Ta4Ti4ZnCu5O24 (P222); r2SCAN+U; largest local moment: 0.70 μB; saturation magnetic polarisation Js: 0.03 T; ferromagnetic stabilization energy relative to the lowest competing magnetic order: -3 meV per magnetic atom
VNbO4 (P2_12_12); r2SCANh; largest local moment: 1.51 μB; saturation magnetic polarisation Js: 0.00 T; ferromagnetic stabilization energy relative to the lowest competing magnetic order: -1 meV per magnetic atom
Gd3Au5O12 (P-1); HSE06 hybrid DFT (remark: the magnetic order is undecided); largest local moment: 6.88 μB; saturation magnetic polarisation Js: 0.00 T; ferromagnetic stabilization energy relative to the lowest competing magnetic order: -1 meV per magnetic atom
Al2Zr5SiN (I4/mcm); r2SCAN meta-GGA (remark: the magnetic order is undecided); largest local moment: 0.10 μB; saturation magnetic polarisation Js: 0.06 T; unsigned degree of spin polarisation at EF: 11 %
FeTi2NbO8 (C2/m); r2SCAN+U; largest local moment: 4.02 μB; saturation magnetic polarisation Js: 0.00 T; ferromagnetic stabilization energy relative to the lowest competing magnetic order: -8 meV per magnetic atom
U2Ra2O7 (Cmcm); r2SCAN+U; largest local moment: 0.91 μB; saturation magnetic polarisation Js: 0.00 T; ferromagnetic stabilization energy relative to the lowest competing magnetic order: -9 meV per magnetic atom
Bi6FeMn5 (R-3); r2SCAN meta-GGA; largest local moment: 4.11 μB; saturation magnetic polarisation Js: 0.92 T; unsigned degree of spin polarisation at EF: 4 %; ferromagnetic stabilization energy relative to the lowest competing magnetic order: 76 meV per magnetic atom
AlGd2SbO7 (Imma); r2SCAN meta-GGA; largest local moment: 6.83 μB; saturation magnetic polarisation Js: 0.00 T; ferromagnetic stabilization energy relative to the lowest competing magnetic order: -3 meV per magnetic atom